Calculated properties

formula; case; functional; remark; ¹⁷O quadrupolar coupling constant C_Q [MHz]
amorphous InGaZnO4 of low density (4.75 g/cm³); "O atom (bonded to 1 In, 1 Ga and 1 Zn; 2.68 Å from the defect) at interstitial H (charge -1; as a hydroxyl; nearest metals Ga at 2.4 Å, Zn at 2.6 Å, In at 2.6 Å, Ga at 3.0 Å and Ga at 3.1 Å)"; LAK on r2SCAN geometries; "such values missed their lab check; a learned potential made the glass; metals trap two of the electrons, and in HSE06 such forms are almost never as stable as charge +1; includes a lasting rearrangement of the glass"; 4.67